Formula & Space group & System & Functional & Result \\
\hline
SrMg₃Se₄ & Pm3̄m & - & PET-OMAD-S (machine-learned potential) & energy of mixing from MgSe and SrSe in the Fm-3m structure 128.7 meV/atom \\
(112̄0) CdHgSSe surface & P3m1 & thickness t = 6.4 Å & DFT-r2SCAN & surface energy 0.3 J/m² \\